compound  space group  system  method  remark  result
RhCo  -  (110) film, about 9 Å thick ({100} on the underlying cubic axes), with Al for the outermost Co  PBEsol+DMFT  -  max. long-lived d moment (PM state) 0.890 μB; largest instantaneous d-electron local moment 1.691 μB; m*/m_band 1.821
tetragonal La2Ir3AgSb4  P-4m2, no. 115  Pt_Ir (4-fold site), 1 in 12  MACE-MPA-0 (machine-learned potential)  -  substitutional energy -1.0 eV
Nb2RuAl3  -  (10-10) film, about 13 Å thick (on the ordered crystal's own axes)  HISS+SOC  -  theoretical band gap E_g 0.0 eV
hexagonal RaPdO3  P63mc, no. 186  Cu_Pd, 1 in 6  PBEsol  doubtful: the cell isn't fully relaxed  theoretical maximum gap around the Fermi energy 1.089 eV; theoretical gap between the highest occupied and lowest unoccupied levels 0.000 eV
ζ′-Au5Sn  -  -  r2SCAN+SOC  -  N(E) within ~0.4 eV of E_F 0.278 states/eV per atom
In2PN  Pmc21  -  MACE-MPA-0+D3(BJ) (machine-learned potential)  -  formation energy referenced to the P63mc phases of InN and InP 63.37 meV atom⁻¹
cubic BaSrLaFeO6  F-43m, no. 216  -  WC  not the ground state  maximum atom-resolved spin moment 2.421 μB
SnGeSi4  P-3m1  In substituting for Sn, 1 in 6  LDA  -  N(E) within ~0.4 eV of E_F 0.109 states/eV per atom
In2Ga4P5As  R3  Ge substituting for P (next to 4 Ga), 1 in 10  r2SCAN  -  a 6.896 Å; lattice constant c 19.83 Å; average distance from the impurity site to the 4 nearest atoms 2.467 Å; volumetric strain based on volume per atom 1.271 %
rhombohedral BaSr2Cu  R3m, no. 160  neutral V_Cu, 28-atom cell  HSE06  -  N(E) within ~0.4 eV of E_F 0.908 states/eV per atom
rhombohedral MgNiO3  R-3, no. 148  -  r2SCAN+rVV10  -  electron band mass 4.13 m₀
monoclinic Ni4Au2Sn7  C2/m, no. 12  -  PBEsol  -  wavenumber of the lowest-lying optical phonon at the Brillouin zone centre (negative if imaginary) 48.30 cm⁻¹